Computed values

The (311) surface of diamond-cubic Ge (space group Fd-3m) (3.5 Å film, hydrogen-capped) was studied in PET-OMat-S (machine-learned potential), where its excess energy per unit surface area vs. the bulk and free H<sub>2</sub> molecules equals 0.367 J m⁻². Within GGA-PBEsol, the (10-10) surface of 2H-SiC (space group P63mc) (10.6 Å film, hydrogen-capped) (remark: doubtful: it includes the strain energy of another functional's geometry) is found to have an excess energy per unit surface area vs. the bulk and free H<sub>2</sub> molecules of 0.000 J m⁻². Within PET-OMAD-S (machine-learned potential), the (001) diamond cubic Si surface (space group Fd-3m, #227) (film thickness: 8.2 Å, termination: H) is found to have an excess energy per unit surface area vs. the bulk and free H<sub>2</sub> molecules of 0.414 J m⁻². the (10-10) ordered Si<sub>0.5</sub>Ge<sub>0.5</sub> surface (space group P6<sub>3</sub>mc, #186) (film thickness: 13.6 Å, termination: H) was studied in SevenNet-0 (machine-learned potential), where its excess energy per unit surface area vs. the bulk and free H<sub>2</sub> molecules equals 0.044 J m⁻².